Formula	Symmetry	Theory	Result	measured
C₂PCl₉	#166	DFT-HSE06	calculated direct band gap 4.77 eV; calculated band gap including spin-orbit coupling 4.70 eV	-
Ga₂Nb₅Ge	#140	DFT-r2SCAN	nearest-neighbour spacing d(Ge–Ge) 2.54 Å; nearest-neighbour spacing d(Nb–Nb) 2.54 Å; nearest-neighbour bond length d(Nb–Ge) 2.71 Å; nearest-neighbour bond length d(Nb–Ga) 2.72 Å	-
IrS₂	#2	r2SCAN+rVV10	E_form -0.42 eV per atom	IrS2 (Pnma): formation enthalpy -33 kcal/mol (298 K)
AgLi₃Br₄	#31	r2SCAN + SOC	magnitude of the valence-band spin splitting 0.00 meV; spin-splitting energy ΔE (CB) 0.00 meV	-
Li₆Ac₂O₇	#2	r2SCAN shifted to the HSE06 gap	direct optical absorption onset E_onset at 1 μm⁻¹ 5.26 eV; calculated optical absorption onset relative to Eg 0.17 eV; direct optical absorption onset E_onset at 10 μm⁻¹ 5.91 eV; coefficient of direct absorption for 589 nm light 0.00 per μm; ideal solar cell efficiency for a 0.5 μm thick absorber with direct absorption only 0.0 %	-
Cu₃Li₂SbO₈	#148	DFT-r2SCAN	nearest-neighbour bond length d(Cu–O) 1.84 Å; nearest-neighbour bond length d(Sb–O) 1.99 Å; nearest-neighbour bond length d(Li–O) 2.02 Å	-
Zr3TiCo8	R3m	DFT-r2SCAN	spontaneous magnetization 0.58 T; spin polarization at EF 12 %	-
Sn₄AuNi	#123	DFT-r2SCAN	average volume per atom 22.8 Å³/atom	-
La3Ir3Zn2	Cmcm	DFT-r2SCAN	product of resistivity and electron mean free path along the least favourable axis 33.1 ×10⁻¹⁶ Ω m²	-
NiZrSnS3	Cmcm	r2SCAN+rVV10	C11 143 GPa; C12 24.1 GPa; C13 11.3 GPa; C22 37.5 GPa; C23 10.9 GPa; C33 169 GPa	-
SrIn4	C2/m	DFT-r2SCAN	4d-projected local density of states at the Fermi level per eV per strontium atom 0.21; 5s-projected local density of states at the Fermi level per eV per indium atom 0.061; 5p-projected local density of states at the Fermi level per eV per indium atom 0.27	-
Zr5SiBi3	P63/mcm	DFT-r2SCAN	4d-projected local density of states at the Fermi level per eV per zirconium atom 0.67; 3p-projected local density of states at the Fermi level per eV per silicon atom 0.10; 6s-projected local density of states at the Fermi level per eV per bismuth atom 0.023; 6p-projected local density of states at the Fermi level per eV per bismuth atom 0.093	-
A15 Nb3Si	Pm-3n	DFT-r2SCAN	⟨V_Bader⟩(Nb) 15.9 Å³; ⟨V_Bader⟩(Si) 18.6 Å³	-
La₃As₂Te	#164	r2SCAN+rVV10	Drude plasma frequency 3.07 eV; square root of the mean-square Fermi velocity 6.37 ×10⁵ m/s; ρ0 × λ 33.6 ×10⁻¹⁶ Ω m²; smallest intraband plasma frequency 2.07 eV; maximum plasma energy ħω_p 3.46 eV; electrical resistivity times electron mean free path (ρ·λ) for transport along the best axis 26.6 ×10⁻¹⁶ Ω m²	-
SnPdCoSc	#216	DFT-r2SCAN	reflectance dip wavelength 390 nm; reflectance at the dip 38 %	-
CuAsBr	#166	r2SCAN+rVV10	D(EF) 0.033 per eV per atom	-
MnCaSi	#129	r2SCAN+rVV10	E above hull 0.0 meV per atom; cohesive energy (E_coh) 4.03 eV per atom; crystallographic density Dx 3.32 g/cm^3	-
Ca₃SrBa₂	#65	DFT-r2SCAN	⟨V_Bader⟩(Ba) 45.7 Å³; ⟨V_Bader⟩(Sr) 37.6 Å³; ⟨V_Bader⟩(Ca) 62.5 Å³	-
ZnHfCl6	P-31c	r2SCAN+rVV10	cohesive energy including spin-orbit coupling 3.85 eV per atom	-
Fe2NbTe3	P21/m	r2SCAN+rVV10	D(EF) 0.21 per eV per atom	-
Au₃SrGe₂	#12	DFT-r2SCAN	L* (CIELAB colour) 79; a* coordinate in CIELAB color space 0.00; colour coordinate b* 7; chroma (C*ab) 7	-
Ga₄Au₄Sr₃	#71	DFT-r2SCAN	intensity reflection coefficient at 450 nm 59 %; intensity reflection coefficient at 550 nm 68 %; intensity reflection coefficient at 633 nm 69 %; intensity reflection coefficient at 650 nm 68 %	-
Sn₄AlZn₃Sr₂	#115	DFT-r2SCAN	volume-specific absorption cross-section σ_abs/V of a small sphere in H₂O (400–700 nm) 11 μm²/μm³; volume-specific absorption cross-section σ_abs/V of a small sphere in H₂O (700–1350 nm) 5.2 μm²/μm³	-
Ru₃Sc₃SiSb₂	#189	DFT-r2SCAN	product of resistivity and electron mean free path along the least favourable axis 162 ×10⁻¹⁶ Ω m²	-